wurtzite AlSb, (0001) plane strained biaxially by +0.75% | PBEsol | lowest zone-centre optic mode frequency (negative when imaginary): 44.19 1/cm
Mg3ZnF8 (space group Pmmm) | PBEsol | lowest zone-centre optic mode frequency (negative when imaginary): 66.50 1/cm | mean high-frequency relative permittivity: 2.123
Ir2Hg2O7 (space group #227) | MACE-MPA-0 (machine-learned potential) | lowest zone-centre optic mode frequency (negative when imaginary): 70.12 1/cm
WTiN (space group #31) | PET-OMat-S (machine-learned potential) | lowest zone-centre optic mode frequency (negative when imaginary): 122.5 1/cm
SnSSe (space group #186), (0001) plane strained biaxially by -1.5% | PBE+D3(BJ) | lowest zone-centre optic mode frequency (negative when imaginary): 24.16 1/cm
Ni3Ag2Cu (space group #156) | EAM (force field) | lowest zone-centre optic mode frequency (negative when imaginary): 21.48 1/cm
InGa3N4 (space group P-4m2) | SevenNet-l3i5 (machine-learned potential) | lowest zone-centre optic mode frequency (negative when imaginary): 107.9 1/cm
AuGaAl (space group #216) | r²SCAN | lowest zone-centre optic mode frequency (negative when imaginary): 162.2 1/cm
SrPbSi2O6 (space group #123) | PBE | lowest zone-centre optic mode frequency (negative when imaginary): 110.1 1/cm
GeGa2Te4 (space group #119) | PET-OMat-S (machine-learned potential) | lowest zone-centre optic mode frequency (negative when imaginary): -96.01 1/cm
AuLiGa2 (space group Fm-3m) | MACE-MPA-0 (machine-learned potential) | lowest zone-centre optic mode frequency (negative when imaginary): 97.95 1/cm
sulvanite-type Cu3VSe4 | PBEsol | lowest zone-centre optic mode frequency (negative when imaginary): 73.35 1/cm